Computed values

Q: What does DFT-HSE06 give for oxygen vacancy in Ru(0001)/a-Al₂O₃/Ru(0001) stack (3.5 Å from the electrode's outer plane at interface 1, in the amorphous Al2O3, at a site bonded to 3 Al, 10.5×10¹³ per cm²) (remark: one site in one model; run without spin)?
A: The electrons donated by the defect to the electrode (Bader) is 1.16 and the d_min(Al–Al) across the vacancy is 3.11 Å.